Calculated properties

compound  system  theory  remark  result
beta-silicon nitride  hafnium at the silicon position adjacent to boron at the silicon position, charge 0, spin 1/2, about Cs symmetry, nucleus: Si with 4 N at 1.73 to 1.75 Å, 3.31 Å from the atom with the most spin, mean of 2 alike  DD-PBE0 on HSE06 geometries  -  net spin on the atom (in its Voronoi cell) 0.000 electrons
aqueous oxidation of the Si-Si bond of Si(OH)3-SiH2PH2 (a cluster model of phosphorus-doped silicon) by peracetic acid  3 more waters included explicitly, 1 mol dm⁻³ etchant, oxidation proceeds stepwise  r2SCAN-D4/SMD//B3LYP-D4  this method missed its lab check  Gibbs energy barrier at 25 °C (largest rise from the reactants or any minimum reached first) 67.8 kJ/mol; log10 of the Eyring rate per bond in s⁻¹ (25 °C, 1 mol/L of etchant) 0.9
amorphous InGaZnO_x (In/Ga/Zn molar ratio 2/3/1)  O atom (bonded to 2 In and 2 Ga at 1.95 to 2.30 Å), pristine, quenched model 8  r²SCAN  such values missed their lab check; a learned potential made the glass  quadrupole coupling C_Q of ¹⁷O 2.38 MHz; field-gradient asymmetry η 0.77
clean diamond C(100)(2×1), symmetric-dimer reconstruction  O atom (bonded to Mo) of intact adsorbed MoO2Cl2, adsorbed at an areal density of 0.99/nm²  HSE06 ΔSCF on r2SCAN+rVV10 geometries  its lab check passed, but had no case like this; partly dissociated, with a bond stretched by over 18%; less sure, as electrons probably drifted into a level that the hole pulls down  core-level O 1s binding energy (from the vacuum level of the adsorbate-free surface, calibrated to one measured line) 536.61 eV